According to G₀W₀@r2SCAN + r2SCAN relaxation energies, a Ti_i center in ferroelectric LiTaO3 (remark: a lower state may be missing; the guest may have taken a host atom's site; less sure for a partly filled d or f shell; the host's gap is unsure; not converged with the cell's size; not checked against measurements) has a (+4/+3) defect level above the top of the valence band of 3.99 eV.
At the HSE06 level, Ga on Zr's site in HfZrO4 (space group Cmmm) (remark: the host's gap may be too narrow; not checked against measurements) shows a (+3/-1) defect level above the top of the valence band of 0.91 eV and a (+3/-1) defect level below the bottom of the conduction band of 4.41 eV.